First-principles data

Crystal	System	Method	Remark	H(298 K) − ΣH(free reactants, 298 K) [kJ mol⁻¹]
product complex for the gas-phase ligand-exchange reaction WO2Cl2 + GeH4 → WH(O)2Cl + GeH3Cl	spin multiplicity 1	r2SCAN-D4//ωB97X-D3(BJ)	not checked against measurements	50.5
reaction intermediate of MoBr4 + AlI3 → MoBr3I + AlBrI2 (ligand exchange, gas phase)	triplet spin state, new bonds formed and old bonds not yet broken	r2SCAN-D4//ωB97X-D3(BJ)	not checked against measurements	-60.7
the reactant complex of the gas-phase oxidative addition NbCp(CO)3 + CH3OH → NbH(CH3O)Cp(CO)3	singlet	ωB97M-V//ωB97X-D3(BJ)	not checked against measurements	-93.0
pre-reactive complex for gas-phase ligand exchange between CoCl2 and Si2H6 to form CoHCl and SiH3SiH2Cl	multiplicity = 4	PBE0-D3(BJ)//ωB97X-D3(BJ)	not checked against measurements	-44.0
product complex of the gas-phase protolysis Cu(P(CH3)3)Cp + N2H4 → Cu(P(CH3)3)(NH2NH) + CpH	spin multiplicity 1	PW6B95-D3(BJ)//ωB97X-D3(BJ)	not checked against measurements	82.0
the reactant complex of the gas-phase reaction Ru(C2H5)Cp(CO)2 + Si(OH)3(Si(OH)3) → Ru(Si(OH)3)Cp(CO)2 + Si(OH)3(CH2CH3)	singlet; second reactant: a molecular model of an oxygen vacancy, which is an Si-Si bond; surface modeled: silica	r2SCAN-D4//ωB97X-D3(BJ)	not checked against measurements	-26.8
reactant complex for gas-phase oxidative addition of HBr to Rh(CH2CHCH2)(CO) to give RhH(CH2CHCH2)Br(CO)	spin multiplicity 1	r2SCAN-D4//ωB97X-D3(BJ)	not checked against measurements	-70.3
product complex for the gas-phase ligand-exchange reaction Nb(CH3)Cl4 + Al(CH3)3 → Nb(CH3)2Cl3 + Al(CH3)2Cl	spin multiplicity 1	PW6B95-D3(BJ)//ωB97X-D3(BJ)	not checked against measurements	-115.0